Simulation summary

When rutile-phase TiO2 containing 2 Sc and 1 Mo in place of Ti atoms per 8 formula units (lowest arrangement found, stress-free, space group Imm2) is calculated with r²SCAN+rVV10 (remark: not checked against measurements), the effective CN of Mo atoms is 4.4, the maximum atomic displacement of Mo relative to its ideal position is 0.32 Å, the avg. bond distance for Sc is 2.086 Å, the length of the shortest bond to any scandium atom is 2.050 Å, the effective CN of Sc atoms is 5.9 and the maximum atomic displacement of Sc relative to its ideal position is 0.12 Å.
When polar orthorhombic (Pca21) HfO2 with Mo on 12.5% of the cation sites and compensating vacancies on 6.25% of the cation sites (stress-free, one quasi-random Hf26Mo4O64 cell) is calculated with r²SCAN+rVV10, the average effective coordination number of Mo is 4.7, the mean bond length of molybdenum atoms is 1.871 Å, the average effective coordination number of Hf is 6.5, the mean bond length of hafnium atoms is 2.117 Å, the average effective coordination number of O is 2.9 and the mean bond length of oxygen atoms is 2.068 Å.